Simulation summary

Formula & Symmetry & Functional & Atomic volume [A^3/atom] \\
\hline
PrPdI & P-3m1 & r2SCAN+rVV10 & 31.7 \\
KAg2MnBr6 & P1 & r2SCAN+U+rVV10 & 31.0 \\
CsK3Tl2Br6 & C2/m & r2SCAN+rVV10 & 37.2 \\
Ni4Ir & I4/m & DFT-r2SCAN & 11.4 \\